formula, space group, functional, result
Ba4PdAu, C2/c, r²SCAN+rVV10, exfoliation energy 36.7 meV/Å²; exfoliation energy 185 meV/atom; layer states at Fermi level 0.79 per eV per atom; layer work function 2.39 eV; layer thickness between outermost nuclei 6.83 Å
SrIrSi, P4/nmm, r²SCAN+rVV10, exfoliation energy 54.1 meV/Å²; exfoliation energy 151 meV/atom; layer states at Fermi level 0.84 per eV per atom; layer work function 2.69 eV; layer thickness between outermost nuclei 5.24 Å
GaSe2, P-1, r²SCAN+rVV10, exfoliation energy 18.3 meV/Å²; exfoliation energy 86 meV/atom; layer ionisation energy 4.88 eV; layer electron affinity 3.80 eV
CrV3Se8, R-3m, r²SCAN+rVV10, exfoliation energy 21.7 meV/Å²; exfoliation energy 72 meV/atom; exfoliation energy from a better stacking 22.9 meV/Å²; layer states at Fermi level 0.57 per eV per atom; layer work function 5.64 eV
ScTe3, P2_1/m, r²SCAN+rVV10, exfoliation energy 21.0 meV/Å²; exfoliation energy 59 meV/atom; layer states at Fermi level 0.27 per eV per atom; layer work function 5.22 eV; layer thickness between outermost nuclei 7.49 Å
LiSc3Cl8, R-3m, r²SCAN+rVV10, exfoliation energy 12.4 meV/Å²; exfoliation energy 47 meV/atom; layer states at Fermi level 0.23 per eV per atom; layer work function 3.90 eV
Ba2Ni3, P-3m1, r²SCAN+rVV10, exfoliation energy 42.2 meV/Å²; exfoliation energy 125 meV/atom; layer states at Fermi level 0.92 per eV per atom; layer work function 2.77 eV; layer net moment 1.3 μB per formula unit
SrBi2Ta2O9, Cmc2_1, r²SCAN+rVV10, exfoliation energy 34.4 meV/Å²; exfoliation energy 37 meV/atom; exfoliation energy without relaxing the layer 44.6 meV/Å²; layer ionisation energy 5.06 eV
Nb3TeI7, P63mc, r²SCAN+rVV10, exfoliation energy 18.0 meV/Å²; exfoliation energy 83 meV/atom; layer step in vacuum level 0.66 eV; layer thickness between outermost nuclei 3.94 Å; layer strain when freed 0.0 %
Pt2IrS6, C2/m, r²SCAN+rVV10, exfoliation energy 26.0 meV/Å²; exfoliation energy 94 meV/atom; exfoliation energy from a better stacking 35.9 meV/Å²; layer states at Fermi level 0.50 per eV per atom; layer work function 6.30 eV
CrHf3Se8, R-3m, r²SCAN+rVV10, exfoliation energy 17.6 meV/Å²; exfoliation energy 69 meV/atom; exfoliation energy from a better stacking 20.0 meV/Å²; layer states at Fermi level 0.22 per eV per atom; layer work function 6.20 eV
ScPSe2S2, P-1, r²SCAN+rVV10, exfoliation energy 16.4 meV/Å²; exfoliation energy 56 meV/atom; layer ionisation energy 6.24 eV; layer electron affinity 4.52 eV